Simulation summary

r2SCAN+rVV10 run on bare RuAl(110), Co atom (in C10H9Co2O4; bonded to 4 C and Co, and to 2 Al and Ru of the surface) of reacted dicobalt hexacarbonyl tert-butylacetylene (split into C10H9Co2O4 (on Al and Ru), 2 × CO (on Ru) and H (on Ru)), coverage 1.00 per nm² (remark: other products may be lower) finished: d_min(Co–C) = 1.75 angstrom, longest Co–C bond = 2.07 angstrom, d(Co–Co) = 2.60 angstrom, shortest Co–Al bond length to the surface = 2.46 angstrom, d_max(Co–Al) to the surface = 2.71 angstrom, interatomic distance of the Co-Ru bond (adsorbate to substrate) = 3.00 angstrom